Relaxed structures from a DFT study of As on O's site at the threading mixed (a+c) dislocation in ZnO (P63mc)

They can include metastable forms and reference structures, such as a clean host or a free molecule. Learned potentials proposed many of the starting structures, and made any amorphous part.

The defect in the dipole's cell (AsO335Zn336, net moment 1 μB), relaxed in r2SCAN:
672
Lattice="19.4025 -19.5811 2.2742 19.1206 19.5811 -3.3933 0 0 10.4225" pbc="T T T"
O 21.902 9.304 -1.959
O 17.118 12.106 -1.992
O 23.564 12.127 -1.984
O 20.361 12.104 -1.918
O 15.762 15.007 -1.917
Zn 28.367 7.485 -1.767
O 18.976 14.908 -1.808
O 22.173 14.925 -1.808
Zn 13.837 10.22 -1.654
Zn 26.737 10.249 -1.611
O 17.722 17.749 -1.577
O 20.912 17.722 -1.589
Zn 15.419 7.332 -1.51
Zn 15.475 13.086 -1.459
Zn 26.887 4.749 -1.371
Zn 25.158 7.489 -1.427
Zn 17.027 10.211 -1.418
Zn 23.521 10.262 -1.385
Zn 25.192 13.059 -1.399
Zn 18.694 7.42 -1.309
Zn 21.951 7.461 -1.28
Zn 20.285 10.229 -1.323
Zn 18.73 13.016 -1.285
Zn 21.972 13.041 -1.274
Zn 23.728 4.694 -1.152
Zn 20.509 4.67 -1.109
Zn 17.387 15.845 -1.138
Zn 20.576 15.833 -1.104
Zn 35.743 0.9 -0.964
Zn 32.534 1.281 -0.956
Zn 28.883 2.102 -1.05
Zn 25.719 1.948 -0.923
Zn 19.334 18.641 -0.862
Zn 30.64 -0.542 -0.768
Zn 19.346 1.907 -0.83
Zn 22.537 1.913 -0.846
O 32.907 4.762 -0.663
Zn 27.591 -0.757 -0.559
Zn 24.474 -0.869 -0.54
O 8.46 1.942 -0.514
O 11.656 1.887 -0.534
Zn 34.596 3.75 -0.427
O 7.224 4.704 -0.287
Zn 26.473 -3.648 -0.204
Zn 13.01 0.556 -0.219
Zn 29.575 -3.376 -0.115
O 10.556 4.621 -0.126
O 9.029 7.467 -0.087
As 31.788 -4.219 -0.047
Zn 3.659 0.921 0.04
Zn 6.857 0.932 0.017
Zn 10.033 0.876 0
O 29.889 4.763 0.027
Zn 28.394 -6.426 0.108
Zn 17.021 -3.746 0.145
O 10.692 10.294 0.05
Zn 5.59 3.735 0.249
O 12.309 7.375 0.17
O 28.272 7.53 0.198
Zn 8.838 3.713 0.308
O 13.882 10.273 0.342
Zn 31.586 3.96 0.435
O 13.958 4.4 0.352
Zn 7.361 6.538 0.434
O 26.667 10.295 0.358
Zn 31.634 -6.526 0.518
Zn 12.128 3.569 0.516
O 15.476 7.349 0.488
O 25.12 7.491 0.541
O 15.528 13.115 0.537
O 12.345 -4.735 0.639
O 26.853 4.715 0.595
Zn 10.595 6.463 0.604
Zn 29.945 6.624 0.62
O 17.061 10.229 0.572
O 23.486 10.287 0.589
O 25.13 13.116 0.575
Zn 15.578 -6.582 0.685
O 33.968 -1.57 0.732
O 18.72 7.407 0.677
O 21.949 7.45 0.696
O 20.284 10.246 0.657
O 18.735 13.061 0.7
O 21.942 13.086 0.704
O 10.745 -7.496 0.803
O 17.248 4.547 0.774
O 23.739 4.652 0.822
Zn 12.232 9.269 0.798
Zn 28.338 9.38 0.817
O 17.33 15.9 0.847
O 28.957 1.977 0.926
O 20.528 4.626 0.875
Zn 13.827 6.319 0.939
O 20.529 15.891 0.877
Zn 14.046 -3.932 1.045
O 35.792 1.073 1.02
O 32.566 1.395 1.014
Zn 13.846 12.157 0.974
Zn 33.717 -3.468 1.125
O 22.573 1.852 1.137
O 25.778 1.862 1.059
Zn 26.777 6.604 1.082
Zn 15.414 9.247 1.085
Zn 25.127 9.356 1.131
O 19.274 18.699 1.114
O 7.597 -7.471 1.19
Zn 12.424 -6.597 1.223
O 9.305 -4.694 1.214
O 30.627 -0.548 1.185
O 16.163 1.718 1.179
O 19.369 1.832 1.156
Zn 28.494 3.853 1.154
Zn 17.087 12.097 1.223
Zn 17.082 6.466 1.257
Zn 23.581 6.545 1.32
Zn 18.663 9.296 1.257
Zn 21.914 9.328 1.277
Zn 20.348 12.103 1.313
Zn 23.573 12.132 1.255
Zn 15.671 14.918 1.32
Zn 10.821 -9.348 1.405
O 24.531 -0.947 1.438
O 27.7 -0.912 1.408
Zn 15.58 3.623 1.355
Zn 20.348 6.526 1.374
Zn 18.926 14.884 1.433
Zn 22.148 14.905 1.431
O 6.218 -4.639 1.476
O 11.334 -1.953 1.516
O 14.922 -1.377 1.55
O 21.33 -0.957 1.48
Zn 35.621 -0.832 1.463
Zn 25.366 3.751 1.467
O 34.526 3.899 1.529
O 18.114 -1.019 1.551
Zn 32.511 -0.605 1.57
Zn 18.898 3.726 1.551
Zn 22.157 3.741 1.571
Zn 20.88 17.684 1.647
Zn 9.256 -6.578 1.707
O 8.178 -1.825 1.66
O 12.967 0.585 1.735
Zn 17.683 17.678 1.662
Zn 10.952 -3.842 1.766
O 23.333 -3.745 1.76
O 26.588 -3.741 1.782
O 4.986 -1.832 1.759
Zn 24.201 0.961 1.84
Zn 27.446 1.022 1.765
Zn 30.687 1.51 1.777
Zn 34.23 1.981 1.822
O 20.122 -3.757 1.85
Zn 17.819 0.906 1.921
Zn 20.989 0.95 1.886
O 20.14 -14.887 2.048
O 23.361 -14.879 1.964
O 21.899 -6.545 2.021
O 25.141 -6.534 1.983
O 29.902 -3.642 1.983
O 3.689 0.967 2.021
O 6.888 0.985 1.995
O 10.054 0.953 1.972
O 21.901 -12.112 2.116
O 25.148 -12.095 2.08
O 23.568 -9.324 2.093
O 26.832 -9.303 2.129
O 28.417 -6.488 2.099
O 16.96 -3.883 2.104
Zn 7.837 -3.714 2.094
Zn 29.401 -1.705 2.128
Zn 14.851 0.63 2.102
O 20.339 -9.342 2.209
O 18.689 -6.593 2.223
Zn 4.657 -3.719 2.241
Zn 22.95 -1.845 2.19
Zn 26.15 -1.831 2.168
O 5.616 3.784 2.233
O 16.978 -14.833 2.26
O 18.69 -12.094 2.296
Zn 19.758 -1.857 2.263
Zn 13.052 -1.46 2.338
Zn 9.836 -0.972 2.347
O 31.382 3.689 2.287
O 8.882 3.782 2.297
Zn 19.854 -18.686 2.365
Zn 16.582 -1.973 2.369
Zn 6.605 -0.917 2.436
O 7.385 6.578 2.416
O 17.112 -9.333 2.489
O 31.689 -6.402 2.545
Zn 21.753 -4.645 2.511
Zn 24.962 -4.628 2.47
Zn 3.396 -0.929 2.493
O 12.212 3.675 2.518
Zn 21.771 -15.873 2.557
O 15.483 -12.081 2.636
O 15.487 -6.547 2.649
Zn 28.25 -4.564 2.558
Zn 33.053 4.658 2.596
O 10.639 6.503 2.591
O 29.854 6.537 2.587
Zn 18.584 -15.898 2.682
Zn 23.537 -13.053 2.681
Zn 25.199 -10.232 2.726
Zn 23.533 -7.44 2.662
Zn 26.772 -7.405 2.688
Zn 18.624 -4.695 2.701
Zn 11.736 1.741 2.686
Zn 5.296 1.889 2.713
Zn 8.5 1.876 2.719
Zn 20.325 -13.072 2.784
Zn 21.981 -10.262 2.772
Zn 28.43 -10.238 2.83
Zn 20.348 -7.47 2.79
Zn 2.098 1.868 2.751
O 12.276 9.279 2.794
O 28.262 9.322 2.783
O 13.918 -9.309 2.91
Zn 30 -7.381 2.909
O 13.845 -3.665 2.897
Zn 7.243 4.677 2.939
O 13.882 6.322 2.942
Zn 17.152 -13.042 3.04
Zn 18.78 -10.255 2.969
Zn 31.684 -4.439 3
O 13.886 12.178 2.971
O 12.314 -12.052 3.113
Zn 17.163 -7.471 3.09
O 33.522 -3.54 3.066
O 28.357 3.708 3.123
Zn 10.538 4.581 3.086
O 26.699 6.526 3.051
Zn 9.004 7.467 3.132
O 15.448 9.242 3.079
O 25.082 9.319 3.1
O 12.333 -6.508 3.19
Zn 15.502 -4.66 3.196
O 17.113 6.431 3.246
O 18.678 9.281 3.241
O 17.107 12.11 3.216
O 23.559 12.129 3.227
Zn 15.593 -10.249 3.32
Zn 30.045 4.709 3.27
O 23.537 6.489 3.294
O 21.899 9.305 3.253
Zn 10.645 10.309 3.267
O 20.353 12.109 3.293
O 15.645 14.982 3.304
O 10.735 -9.282 3.371
O 35.529 -0.814 3.433
O 15.645 3.546 3.361
O 25.286 3.665 3.439
O 20.34 6.483 3.354
Zn 12.243 7.372 3.378
Zn 28.363 7.487 3.444
O 18.918 14.919 3.417
O 22.15 14.93 3.408
Zn 13.991 -13 3.48
O 32.444 -0.575 3.538
O 18.904 3.66 3.54
Zn 13.842 4.401 3.533
Zn 14.005 -7.469 3.557
O 22.12 3.669 3.551
Zn 26.734 10.25 3.601
Zn 13.818 10.276 3.562
O 17.672 17.729 3.643
O 20.887 17.721 3.628
O 9.167 -6.503 3.675
O 10.808 -3.704 3.729
O 27.352 0.925 3.747
O 30.612 1.351 3.746
Zn 15.413 7.349 3.702
Zn 12.41 -10.217 3.773
O 24.132 0.874 3.82
O 34.233 2.098 3.799
Zn 26.886 4.745 3.841
Zn 25.157 7.488 3.784
Zn 17.026 10.213 3.795
Zn 23.519 10.263 3.827
Zn 15.469 13.064 3.792
Zn 25.189 13.059 3.813
Zn 12.514 -4.676 3.889
Zn 33.878 -1.771 3.938
O 17.777 0.834 3.897
O 20.942 0.871 3.864
Zn 18.694 7.421 3.903
Zn 21.951 7.46 3.931
Zn 20.282 10.232 3.89
Zn 18.722 13.018 3.93
Zn 21.967 13.042 3.94
Zn 17.209 4.604 3.984
Zn 10.843 -7.452 4.051
O 7.744 -3.632 4.066
O 26.104 -1.909 4.144
O 29.304 -1.845 4.113
O 14.772 0.577 4.061
Zn 20.512 4.669 4.102
Zn 23.733 4.687 4.057
Zn 17.284 15.829 4.072
Zn 20.539 15.83 4.106
O 4.592 -3.654 4.218
O 19.706 -1.932 4.24
O 22.901 -1.917 4.167
Zn 28.884 2.102 4.17
O 19.883 -18.62 4.347
O 16.584 -2.102 4.344
O 12.963 -1.322 4.301
O 9.743 -0.879 4.333
Zn 35.772 0.947 4.271
Zn 32.541 1.304 4.261
Zn 25.739 1.925 4.282
Zn 19.292 18.628 4.346
Zn 7.639 -7.458 4.436
O 6.528 -0.843 4.416
Zn 30.671 -0.529 4.446
Zn 16.147 1.855 4.389
Zn 19.35 1.906 4.381
Zn 22.547 1.907 4.365
O 21.785 -15.821 4.536
Zn 9.337 -4.722 4.463
O 21.693 -4.69 4.485
O 24.933 -4.669 4.45
O 3.334 -0.866 4.471
O 32.914 4.78 4.55
O 23.507 -7.449 4.639
O 28.249 -4.605 4.556
Zn 27.674 -0.823 4.626
O 18.583 -15.805 4.656
O 23.54 -13.015 4.658
O 21.956 -10.242 4.745
O 25.203 -10.214 4.706
O 26.781 -7.413 4.677
O 18.527 -4.756 4.667
Zn 6.211 -4.658 4.719
Zn 21.313 -0.886 4.708
Zn 24.507 -0.881 4.668
O 2.046 1.92 4.727
O 5.251 1.943 4.691
O 8.462 1.943 4.697
O 11.658 1.888 4.677
O 20.308 -13.025 4.757
O 28.461 -10.22 4.818
O 20.286 -7.483 4.758
Zn 11.253 -2.077 4.758
Zn 14.891 -1.3 4.783
Zn 18.1 -0.909 4.774
Zn 34.599 3.769 4.784
O 18.727 -10.243 4.937
O 30.053 -7.382 4.904
Zn 8.14 -1.877 4.892
O 7.227 4.705 4.924
O 17.102 -12.99 5.004
Zn 23.315 -3.68 4.985
Zn 26.551 -3.66 4.992
Zn 4.954 -1.869 4.993
Zn 13.011 0.557 4.991
Zn 18.318 -17.699 5.116
O 17.07 -7.507 5.056
O 15.343 -4.771 5.15
O 31.682 -4.412 5.057
Zn 20.126 -3.676 5.083
Zn 29.838 -3.542 5.112
O 10.557 4.624 5.085
O 9.03 7.47 5.122
Zn 23.405 -14.905 5.198
Zn 25.127 -6.481 5.213
Zn 6.86 0.933 5.229
Zn 10.036 0.876 5.212
O 29.872 4.781 5.233
Zn 20.215 -14.913 5.288
Zn 25.158 -12.092 5.312
O 15.509 -10.265 5.285
Zn 23.579 -9.293 5.327
Zn 21.909 -6.489 5.257
Zn 28.368 -6.429 5.338
Zn 3.666 0.922 5.254
O 10.689 10.303 5.261
O 13.891 -13.035 5.444
Zn 21.943 -12.11 5.355
Zn 26.814 -9.273 5.355
Zn 17.025 -3.746 5.355
O 12.308 7.383 5.38
O 28.267 7.538 5.409
Zn 17.079 -14.881 5.506
Zn 18.764 -12.104 5.541
Zn 20.38 -9.315 5.451
O 13.896 -7.517 5.521
Zn 18.73 -6.537 5.467
Zn 5.593 3.736 5.461
Zn 8.84 3.714 5.519
Zn 31.619 -6.368 5.59
Zn 31.576 4.006 5.637
O 13.958 4.406 5.562
Zn 7.363 6.539 5.644
O 13.863 10.315 5.556
O 26.664 10.298 5.569
O 12.318 -10.264 5.738
Zn 17.183 -9.341 5.733
Zn 12.129 3.571 5.726
O 15.47 7.365 5.699
O 26.85 4.721 5.806
Zn 10.596 6.467 5.813
Zn 29.94 6.639 5.834
O 25.117 7.494 5.752
O 17.054 10.242 5.783
O 23.483 10.29 5.799
O 15.498 13.126 5.78
O 25.126 13.117 5.786
Zn 15.576 -12.125 5.879
Zn 15.578 -6.581 5.896
O 12.344 -4.734 5.85
O 33.845 -1.713 5.925
O 18.716 7.413 5.888
O 21.945 7.454 5.906
O 20.279 10.25 5.868
O 18.722 13.061 5.911
O 21.936 13.086 5.916
O 10.743 -7.495 6.015
Zn 33.367 -3.643 6.03
O 17.245 4.554 5.984
O 23.733 4.658 6.031
Zn 12.231 9.277 6.006
Zn 28.335 9.387 6.029
O 28.959 1.987 6.142
O 20.525 4.63 6.086
Zn 13.826 6.326 6.149
O 17.279 15.891 6.055
O 20.51 15.889 6.086
Zn 14.006 -9.356 6.156
O 32.579 1.349 6.234
Zn 13.776 12.22 6.182
Zn 14.046 -3.931 6.255
O 35.771 1.003 6.251
O 22.569 1.857 6.347
O 25.767 1.874 6.262
Zn 26.774 6.609 6.294
Zn 15.398 9.271 6.285
Zn 25.124 9.359 6.343
O 19.249 18.692 6.323
Zn 12.416 -12.108 6.36
O 7.594 -7.47 6.401
Zn 12.423 -6.596 6.434
O 9.301 -4.693 6.425
O 30.62 -0.548 6.394
O 16.161 1.721 6.389
O 19.366 1.836 6.366
Zn 28.492 3.863 6.37
Zn 17.067 12.111 6.441
Zn 17.075 6.476 6.466
Zn 23.577 6.549 6.53
Zn 18.655 9.304 6.468
Zn 21.909 9.332 6.488
Zn 20.338 12.108 6.525
Zn 23.569 12.134 6.467
Zn 15.558 14.975 6.492
Zn 10.818 -9.347 6.616
O 24.519 -0.94 6.646
O 27.66 -0.884 6.592
Zn 15.579 3.627 6.565
Zn 20.343 6.531 6.585
Zn 18.89 14.892 6.63
Zn 22.134 14.91 6.638
O 6.209 -4.637 6.689
O 11.332 -1.954 6.727
O 21.325 -0.954 6.69
Zn 35.51 -0.921 6.659
Zn 25.36 3.759 6.673
O 34.529 3.882 6.74
O 14.922 -1.376 6.761
O 18.113 -1.017 6.761
Zn 32.495 -0.633 6.811
Zn 18.895 3.731 6.76
Zn 22.154 3.745 6.781
Zn 9.254 -6.578 6.919
O 8.173 -1.826 6.872
O 12.966 0.583 6.945
Zn 17.646 17.675 6.858
Zn 20.862 17.684 6.851
Zn 10.949 -3.842 6.977
O 23.326 -3.742 6.968
O 26.567 -3.726 6.982
O 4.974 -1.832 6.973
Zn 24.197 0.967 7.048
Zn 27.432 1.039 6.962
Zn 30.696 1.519 6.983
Zn 34.231 1.965 7.033
O 18.259 -17.646 7.091
O 20.12 -3.755 7.06
O 29.837 -3.606 7.107
Zn 17.817 0.908 7.131
Zn 20.986 0.952 7.095
O 23.365 -14.877 7.175
O 21.901 -6.544 7.233
O 25.144 -6.533 7.195
O 3.681 0.963 7.234
O 6.884 0.983 7.207
O 10.051 0.951 7.183
O 20.15 -14.878 7.26
O 21.905 -12.108 7.327
O 25.151 -12.093 7.292
O 23.57 -9.321 7.303
O 26.832 -9.298 7.34
O 28.414 -6.474 7.329
O 16.96 -3.881 7.315
Zn 7.831 -3.715 7.306
Zn 29.337 -1.669 7.292
Zn 14.85 0.632 7.313
O 20.341 -9.34 7.42
O 18.691 -6.591 7.434
Zn 22.942 -1.844 7.398
Zn 26.135 -1.821 7.377
O 5.612 3.78 7.444
O 16.986 -14.824 7.471
O 18.695 -12.089 7.507
Zn 4.643 -3.72 7.453
Zn 19.755 -1.856 7.473
Zn 13.051 -1.46 7.548
O 31.382 3.681 7.478
O 8.879 3.778 7.508
Zn 19.867 -18.68 7.579
O 31.657 -6.352 7.594
Zn 16.581 -1.972 7.58
Zn 9.833 -0.974 7.558
Zn 6.597 -0.92 7.648
O 7.378 6.57 7.626
O 17.115 -9.329 7.7
Zn 21.75 -4.644 7.722
Zn 24.951 -4.626 7.673
Zn 3.378 -0.933 7.705
O 12.212 3.67 7.729
Zn 21.778 -15.869 7.77
O 15.487 -12.073 7.846
Zn 28.206 -4.546 7.752
Zn 33.057 4.643 7.808
O 10.635 6.493 7.801
O 29.858 6.532 7.8
Zn 18.596 -15.88 7.9
Zn 23.54 -13.05 7.893
Zn 25.201 -10.23 7.938
Zn 23.535 -7.438 7.875
Zn 26.772 -7.404 7.91
O 15.488 -6.545 7.86
Zn 18.624 -4.694 7.913
Zn 31.454 -4.394 7.947
Zn 11.734 1.737 7.897
Zn 5.29 1.885 7.924
Zn 8.496 1.872 7.93
Zn 20.33 -13.065 7.997
Zn 21.984 -10.259 7.984
Zn 28.431 -10.234 8.038
Zn 20.349 -7.468 8.002
Zn 2.086 1.86 7.962
O 12.277 9.254 8.003
O 28.264 9.32 7.995
O 13.919 -9.306 8.121
Zn 30.024 -7.368 8.106
O 13.845 -3.664 8.107
O 33.384 -3.596 8.051
Zn 18.782 -10.251 8.18
Zn 7.239 4.67 8.151
O 13.884 6.312 8.152
O 13.911 12.108 8.188
Zn 17.155 -13.033 8.251
O 12.313 -12.046 8.325
Zn 17.164 -7.467 8.302
O 28.362 3.718 8.337
Zn 10.535 4.572 8.297
O 26.7 6.53 8.262
Zn 8.998 7.451 8.344
O 15.47 9.216 8.28
O 25.084 9.32 8.311
O 12.333 -6.506 8.402
Zn 15.502 -4.658 8.407
Zn 15.595 -10.242 8.532
Zn 30.058 4.704 8.486
O 17.12 6.423 8.454
O 23.537 6.493 8.504
O 18.681 9.279 8.452
Zn 10.634 10.265 8.477
O 10.733 -9.279 8.582
O 35.453 -0.873 8.631
O 15.646 3.543 8.572
O 25.281 3.679 8.647
O 20.342 6.483 8.564
Zn 12.241 7.352 8.59
Zn 13.995 -12.982 8.695
O 18.905 3.659 8.75
Zn 13.842 4.393 8.744
Zn 14.005 -7.465 8.769
O 32.419 -0.61 8.774
O 22.118 3.674 8.762
O 9.166 -6.502 8.886
O 10.807 -3.704 8.94
O 27.325 0.962 8.948
Zn 12.41 -10.211 8.984
O 24.121 0.885 9.03
O 30.608 1.347 8.951
O 34.223 2.082 9.007
Zn 12.514 -4.674 9.1
O 17.774 0.833 9.107
O 20.936 0.873 9.074
Zn 33.795 -1.879 9.15
Zn 17.21 4.599 9.196
Zn 10.843 -7.448 9.262
O 7.74 -3.632 9.277
O 29.181 -1.742 9.269
O 14.77 0.577 9.273
O 4.585 -3.654 9.428
O 22.883 -1.917 9.377
O 26.066 -1.897 9.357
O 19.697 -1.933 9.451
O 12.961 -1.322 9.511
O 9.74 -0.88 9.544
O 19.871 -18.633 9.56
Zn 7.636 -7.455 9.648
O 16.58 -2.103 9.556
O 6.524 -0.843 9.627
Zn 16.146 1.854 9.601
O 21.78 -15.827 9.748
Zn 9.334 -4.72 9.674
O 21.678 -4.695 9.695
O 24.895 -4.678 9.654
O 3.323 -0.868 9.682
O 28.154 -4.595 9.754
O 18.575 -15.828 9.874
O 23.537 -13.018 9.87
O 25.201 -10.216 9.918
O 23.506 -7.453 9.851
O 26.787 -7.412 9.895
O 18.521 -4.759 9.879
Zn 6.205 -4.656 9.929
Zn 21.3 -0.883 9.921
O 2.035 1.915 9.938
O 5.246 1.941 9.902
O 20.304 -13.034 9.97
O 21.954 -10.247 9.957
O 28.448 -10.241 10.025
O 20.284 -7.487 9.97
Zn 11.251 -2.077 9.969
Zn 14.888 -1.301 9.994
Zn 18.094 -0.908 9.986
O 18.725 -10.247 10.148
O 30.059 -7.438 10.11
Zn 8.136 -1.876 10.103
O 17.1 -12.998 10.215
Zn 23.29 -3.678 10.2
Zn 4.946 -1.868 10.202
Zn 18.296 -17.728 10.327
O 17.068 -7.51 10.268
Zn 20.117 -3.676 10.296
Zn 23.4 -14.909 10.409
Zn 25.127 -6.485 10.424
O 15.341 -4.773 10.361
Zn 20.207 -14.923 10.5
Zn 25.156 -12.094 10.522
O 15.509 -10.27 10.497
Zn 23.577 -9.297 10.539
Zn 21.907 -6.493 10.468
Zn 21.939 -12.115 10.567
Zn 26.814 -9.275 10.566
Zn 17.077 -14.889 10.719
O 13.893 -13.046 10.658
Zn 20.378 -9.318 10.663
O 13.896 -7.519 10.732
Zn 18.729 -6.539 10.679
Zn 18.761 -12.109 10.753
O 12.32 -10.267 10.949
Zn 17.182 -9.344 10.945
Zn 15.577 -12.13 11.093
Zn 14.006 -9.358 11.367
Zn 12.42 -12.111 11.571
O 18.235 -17.669 12.301
